Task: estimate the PET-OMAD-S (machine-learned potential) result for AgGa$_2$Al$_3$ (space group C2/m, No. 12).
Answer: bulk modulus K 75 GPa

Q: What does PBEsol give for Pd at the Ru position (next to 8 Al, 2 Co, 1 Ni and 3 Ru) in Ru$_3$CoNi$_2$Al$_6$ (space group Amm2, No. 38) (1 out of 6)?
A: The substitutional energy is -0.55 eV.

Q: What does r2SCAN give for a neutral Pd vacancy in PdAuO2 (space group P63/mmc) (32-atom cell)?
A: The average displacement of first-nearest-neighbor atoms away from the defect site is 0.134 angstrom and the maximum host-atom displacement Δr$_{max}$ is 0.157 angstrom.

Q: What does r2SCAN give for the (010) face of PdCo$_3$SiGe$_3$ (space group Cm, No. 8) (3.6 Å thick)?
A: The mean nearest-neighbour (NN) spacing is 2.236 angstrom, the z$_{max}$ − z$_{min}$ of the slab's atomic positions is 3.151 angstrom and the shortest interatomic distance d$_{min}$ is 2.153 angstrom.

Q: What does LDA give for a neutral Ga-on-Sb antisite (next to 1 Ga and 3 In) in In4Ga2As3Sb3 (space group P1) (36-atom cell)?
A: The calculated highest occupied to lowest unoccupied eigenvalue gap is 0.000 eV.

Q: What does MACE-MPA-0 (machine-learned potential) give for Pd$_2$Ni$_3$ (space group R$\bar{3}$m, No. 166)?
A: The formation enthalpy is 0.07 eV/atom.

Task: estimate the PBEsol result for Ta at the Ga position in zinc-blende GaSb (3.7% Ta-doped) (remark: doubtful: the moment doesn't fit the electron count, so bands are partly filled on this k-mesh).
Answer: calculated highest occupied to lowest unoccupied eigenvalue gap 0.000 eV

Task: estimate the mBEEF result for the (100) face of Pt$_4$In (space group I4/m, No. 87) (9.4 Å thick).
Answer: work function Φ 5.17 eV

Task: estimate the HISS result for a (110)-cut slab of TiTaMnIr (thickness ≈ 9 Å, Pt substituted for the outermost Ir).
Answer: calculated VBM–CBM gap 0.00 eV

Task: estimate the r2SCAN result for the (010) face of Y$_3$Au$_4$Ga$_2$ (space group C2/m, No. 12) (6.8 Å thick).
Answer: work function Φ 4.13 eV

Q: What does vdW-DF3-opt2 give for Ga substituting for Zn (site 2 of 5) in Ba2CuZn7 (space group P-4m2) (14.3% Ga)?
A: The density of states within about 0.4 eV of the Fermi energy is 0.590 states/eV per atom.

Task: estimate the r2SCAN result for Hg2OCl (space group P-1).
Answer: a 5.957 angstrom, b lattice parameter 6.713 angstrom and c-axis length 9.610 angstrom

Q: What does PBEsol give for Si at the Al position (9-fold site) in CoAgAl$_3$ (space group P3m1, No. 156) (1 out of 27)?
A: The density of states within about 0.4 eV of the Fermi energy is 0.293 states/eV per atom.

Task: estimate the PET-MAD-S 1.6 (machine-learned potential) result for the (101) face of V$_4$Ru$_4$Ir$_5$ (space group I4/m, No. 87) (10.5 Å thick).
Answer: γ$_{surf}$ 3.22 J/m2

Q: What does HSE06 give for a neutral vacancy on the In sublattice (6-fold site) in Au$_4$In$_2$Sb (space group P2$_1$/m, No. 11) (28 atoms per supercell, pure elements as reference) (remark: doubtful: it includes the strain energy of another functional's geometry)?
A: The energy of formation is 0.75 eV.

Task: estimate the LDA result for a (110) film of MgAg2Cu (about 11 Å thick, with Li for the outermost Ag).
Answer: work function Φ 3.37 eV